First-principles data

When SnMn2Tl2S6 (C2/m) is calculated with DFT-r2SCAN, the field gradient Vzz (Tl) is -11.2 ×10²¹ V/m², the field gradient's asymmetry (Tl) is 0.12, the field gradient Vzz (Mn) is 0.49 ×10²¹ V/m², the field gradient's asymmetry (Mn) is 0.02, the quadrupole coupling size (Mn) is 3.94 MHz and the highest NQR line (Mn) is 1.18 MHz.